Computed values

Al2BN3, isolated sheet, biaxial in-plane strain ε = -2%; DFT (PBEsol); lowest ω_opt(Γ) (< 0 if imaginary) 98.58 cm-1
B6As5N [P31m], fixed B6P5N cell; DFT (PBE); average nearest-neighbor distance ⟨d_NN⟩ 1.782 Å; average of the 4 shortest interatomic distances from the As site 1.991 Å